{"compound": "MnCoAl2", "space_group": "I4/mmm", "method": "DFT-r2SCAN", "shear modulus G [GPa]": 84, "E-modulus [GPa]": 209}
{"compound": "Hf5Al3N", "space_group": "P63/mcm", "method": "DFT-r2SCAN", "shear modulus G [GPa]": 91, "E-modulus [GPa]": 224}
{"compound": "GdAl2", "space_group": "Fd-3m", "method": "DFT-r2SCAN", "shear modulus G [GPa]": 69, "E-modulus [GPa]": 161}
{"compound": "MgAl2SnN4", "space_group": "I-42m", "method": "DFT-r2SCAN", "shear modulus G [GPa]": 93, "E-modulus [GPa]": 235}
{"compound": "In5As3S3", "space_group": "Cm", "method": "r²SCAN+rVV10", "shear modulus G [GPa]": 20, "E-modulus [GPa]": 51}
{"compound": "TbRhSb", "space_group": "Pnma", "method": "DFT-r2SCAN", "shear modulus G [GPa]": 45, "E-modulus [GPa]": 120}
{"compound": "LuNi2B2C", "space_group": "I4/mmm", "method": "DFT-r2SCAN", "shear modulus G [GPa]": 85, "E-modulus [GPa]": 224}
{"compound": "TiFe6Al6", "space_group": "Immm", "method": "DFT-r2SCAN", "shear modulus G [GPa]": 96, "E-modulus [GPa]": 233}